Within AM05, a (11-20)-oriented slab of ordered Cd₀.₅Hg₀.₅Te (~7 Å thick ({110} of the parent cubic lattice), outermost Te replaced by S) is found to have an E_vac − E_VBM of 5.52 eV.